low-cristobalite SiO2(101) with 4.9 OCH3 per square nanometre, etch step (*O)3Si(OCH3) + HF(g) → (*O)2SiF(OCH3) + *OH (HF breaking the Si-O back bond), 1.63 nm² surface cell by r2SCAN+rVV10 → E_HOMO (slab, before reaction, vs. vacuum) -6.72 eV, E_LUMO (slab, before reaction, vs. vacuum) -0.48 eV, Δμ⊥ per cell (initial surface → TS, outward positive) -0.07 e Å
hydrogen-passivated Si(100)-2×1 surface with one H bonded to each dimer Si atom, reaction Si-H* + P(NMe2)3 → Si-P(NMe2)2* + HNMe2 (ligand exchange on a hydrogen-ended surface), 1.18 nm² supercell by r2SCAN+rVV10 (remark: its k-points omit Γ, so the gap may be too wide) → pre-reaction HOMO level of the slab relative to E_vac -5.26 eV, pre-reaction slab LUMO (vs. vacuum) -3.56 eV